a near-interfacial (V_O + NH) defect in a-SiO₂/a-InGaZnO₄ heterostructure model 2 (d_int = 1.3 Å (in a-InGaZnO₄, from interface #2)) was studied in HSE06 hybrid DFT (remark: one site in one model; shallow levels aren't counted; the passivant doesn't stay bonded at the defect; the defect moves or rebonds away from this site; includes a wider rearrangement of the stack; a more oxidized form may be more stable), where its thermodynamically stable charge state with EF at the valence band maximum of amorphous InGaZnO₄ equals 6 e. Within HISS, O vacancy with added N near the amorphous Al₂O₃/amorphous InGaZnO₄ interface (d_int = 5.1 Å (in a-Al₂O₃, from interface #2)) (remark: one site in one model; shallow levels aren't counted; the defect moves or rebonds away from this site; a nearby site is lower; a lower state of another sort isn't counted; includes a wider rearrangement of the stack; a more oxidized form may be more stable) is found to have a thermodynamically stable charge state with EF at the valence band maximum of amorphous InGaZnO₄ of 5 e. Within HISS, an O vacancy with added 2 F near the interface of amorphous HfO2 on amorphous InGaZnO4 (5.7 Å into the amorphous HfO2 from interface 1) (remark: one site in one model; shallow levels aren't counted; includes a wider rearrangement of the stack) is found to have a thermodynamically stable charge state with EF at the valence band maximum of amorphous InGaZnO₄ of 2 e and a stable charge state with the Fermi level at the conduction band minimum of a-InGaZnO₄ of 0.00 e.